DFT results

orthorhombic BaBiO₂I (Cmcm) by an optimally tuned hybrid with spin-orbit coupling -> computed band gap 4.91 eV
tetragonal Ca₂Rh₂In (P4/mbm) by r²SCAN -> V/N 21.5 Å³ per atom
tetragonal Rb₂NaZrF₆ (I4/mmm) by r²SCAN (remark: the magnetic order is undecided) -> maximum atomic magnetic moment μ_max 0.41 Bohr magnetons, J_s 0.07 T, lowest energy among non-FM spin configurations, referenced to FM 0.0 meV per magnetic atom
Ni21Ru2B6 (Fm-3m) by GGA-PBEsol -> density ρ 8.97 g/cm^3, D(E_F) 0.98 per eV per atom
rhombohedral Li₁₀Si₂As (R-3m) by GGA-PBE -> density ρ 1.75 g/cm^3, E_hull (compound itself excluded from the hull) 17 meV per atom, cohesive energy E_c 2.54 eV atom⁻¹, D(E_F) 0.16 per eV per atom
rhombohedral Co₁₀Ge₃O₁₆ (R-3m) by r2SCAN+U+rVV10 -> density ρ 5.99 g/cm^3, E_hull (compound itself excluded from the hull) -7 meV per atom
rhombohedral HgSe (R-3c) by r2SCAN+rVV10 -> ΔE_f -0.10 eV atom⁻¹ [observed: HgSe (F-43m): formation enthalpy = -59.5 kJ/mol (298 K)]
mohite (Cu₂SnS₃) by HSE06 -> computed minimum direct band gap 0.57 eV
Cs2SiAs2 (Ibam) by HSEsol -> computed minimum direct band gap 2.18 eV, density ρ 4.25 g/cm^3
cubic Rh₂CrGe (Fm-3m) by GGA-PBE -> maximum atomic magnetic moment μ_max 2.86 Bohr magnetons, J_s 0.80 T, magnitude of the spin polarization at the Fermi level 65 %, lowest energy among non-FM spin configurations, referenced to FM 18 meV per magnetic atom
Fe3O3(OH)2 (P21/m), element: Fe by r2SCAN, contact part -> Fermi contact hyperfine field at Fe 27.5 T
tetragonal Co₂PtZn₂ (I4/mmm), double counting: fixed, kelvin: 600 by PBEsol+DMFT at 600 K with a fixed double counting, paramagnetic -> paramagnetic DMFT band gap 0.0 eV, DMFT mass enhancement 1/Z 3.3, DMFT Sommerfeld coefficient C_el/T per formula unit 98.1 mJ/(mol K²), largest long-time local moment (z component, paramagnetic DMFT) 1.0 Bohr magnetons, largest DMFT instantaneous on-site magnetic moment (z component) 1.62 Bohr magnetons
rhombohedral SrPbSe₂ (R-3m) by r2SCANh -> computed minimum direct band gap 2.32 eV, density ρ 6.22 g/cm^3
tetragonal BeGaBS₄ (I-4) by HSEsol -> E_hull (compound itself excluded from the hull) 26 meV per atom
TlLu(CO3)2 (R-3) by PBE0 -> computed minimum direct band gap 6.85 eV, density ρ 5.58 g/cm^3, E_hull (compound itself excluded from the hull) -32 meV per atom
Ti2N2IBr (Pmm2) by r²SCAN -> ΔE_f -1.48 eV atom⁻¹